{"formula": "Fe3Ni2", "sg": "Immm, #71", "case": "(001) surface, film thickness 6.7 Å", "xc": "PBE", "surface energy σ [J/m²]": 2.19}
{"formula": "orthorhombic tridymite (SiO2)", "sg": "C2221", "case": "(110) surface, 4.4 Å film", "xc": "rigid-ion Morse (force field)", "surface energy σ [J/m²]": 1.31, "expt.": "SiO2 (phase not stated): mean surface energy = 0.287 J/m² (surface free energy in vacuo)"}